Computed values

Ca2LaTaN4 (space group Pmn21), P substituting for N (site 3 of 3), 1 in 16 by r2SCANh → calculated largest Eg near the Fermi energy 3.020 eV, calculated energy gap between occupied and unoccupied states 3.020 eV
CuZnP2O7 (space group C2) by GAM → calculated largest Eg near the Fermi energy 3.269 eV, calculated energy gap between occupied and unoccupied states 0.233 eV
ZrSnS₃Se (space group Pmn2₁), Snᵢ⁰ center, 24-atom cell by HSE06+D3(BJ) → calculated largest Eg near the Fermi energy 0.214 eV, calculated energy gap between occupied and unoccupied states 0.000 eV
LaBrI2, Se substituting for Br in a sheet, 1 in 8 by HISS (remark: doubtful) → calculated largest Eg near the Fermi energy 2.129 eV